DFT results

HSE06 run on Zr₅N₅O₂ (space group C2/m) finished: density of electronic states g(E) within roughly 0.4 eV on either side of the Fermi level = 0.081 states/eV per atom
MS1 run on vanadium sulfide V₅S₄ (space group I4/m) finished: density of electronic states g(E) within roughly 0.4 eV on either side of the Fermi level = 0.534 states/eV per atom
PBEsol run on (110)-oriented intermetallic Zr₅Mo surface (space group P4/mmm), 7.0 Å thick film finished: work function φ = 4.18 eV
r2SCAN run on Zr2Mo3Si4 (space group P21/c), (010) surface, 13.4 Å film finished: surface energy σ = 2.36 J m-2
PBEsol run on iron oxide Fe₅O₈ (space group C2/m) finished: lowest zone-center optical phonon frequency (negative if imaginary) = 168.1 cm⁻¹
LDA run on titanium aluminum phosphide Ti₆Al₂P (space group P6̄2m), P_Al⁰ defect, 54-atom supercell, referenced to the pure elements (remark: doubtful: it includes the strain energy of another functional's geometry) finished: energy of formation = -2.41 eV
MS-B86bl run on lithium ruthenium fluoride LiRuF₆ (space group P312), Hᵢ⁰ defect, 24-atom supercell, referenced to the pure elements (remark: doubtful: it includes the strain energy of another functional's geometry) finished: energy of formation = -0.29 eV
PBEsol run on intermetallic Fe₄PtNi₃ (space group P4/mmm), Zn_Ni defect (site 1 of 3), 1 of 12 replaced finished: density of electronic states g(E) within roughly 0.4 eV on either side of the Fermi level = 0.839 states/eV per atom, spin polarization near the Fermi level = -26.49 %, net spin magnetisation per cell = 50.46 μ_B, highest spin magnetic moment among all atomic sites = 2.680 μ_B